First-principles data

According to r2SCAN on HSE06 geometries, an oxygen divacancy (v<sub>O</sub>–v<sub>O</sub>) in theta-alumina (charge +1, spin 1/2, on the O site with 3 Al at a mean 1.83 Å and the O site with 3 Al at a mean 1.79 Å, about C1 symmetry, nucleus: O with 3 Al at 1.76 to 1.84 Å, 3.47 Å from the atom with the most spin) (remark: this charge is never the stable one; in a test radical the isotropic part was over 25% off the all-electron value) has an isotropic ¹⁷O hyperfine constant A<sub>iso</sub> of -17.0 MHz and a ¹⁷O anisotropic hfi parameter (A∥ − a)/2 of -2.88 MHz.